DFT results

ordered PtSe1.5S0.5, 2D sheet
functional: GGA-PBEsol
remark: doubtful: the cell and its end members may not have kept one structure
mixing enthalpy ΔH_mix with respect to PtS2 and PtSe2 in the same 2D structure: 3.203 meV/atom